Calculated properties

When the (001) surface of Y2BC2 (space group I4/mmm) is calculated with r2SCAN+rVV10, the work function φ is 3.25 eV.
We ran HSE06 on CaTi2O5 (space group Pmmn) and found that its lowest E_f (antisite pair) is 2.65 eV.
We ran the study of a defect (r2SCAN, against HSE06's band edges) on interstitial Al in α-SrGeO3 and found that its E_form (mid-gap Fermi level, growth conditions favoring the defect) is 0.90 eV and its midgap interstitial formation energy E_form relative to the elemental phase is -3.13 eV.
We ran r2SCAN+rVV10 on Na2Ba2Mg15 (space group R-3m) and found that its theoretical density is 2.19 g/cc, its E_compound − E_competing phases is 28 meV/atom, its cohesive energy per atom is 1.83 eV/atom and its DOS(E_F) is 0.52 per eV per atom.
We ran r²SCAN on NiPt(CN)6 (space group #225) and found that its calculated energy gap is 3.76 eV.
When CaAgBi (space group #186) is calculated with r²SCAN, the ΔE_f is -0.65 eV/atom.
We ran r²SCAN on V2WCr (space group Immm) and found that its magnetic moment per atom is 0.00 Bohr magnetons per atom.
When Sr8Al12O24TeSe (space group P-43m) is calculated with HSE06, the magnetic moment per atom is 0.00 Bohr magnetons per atom.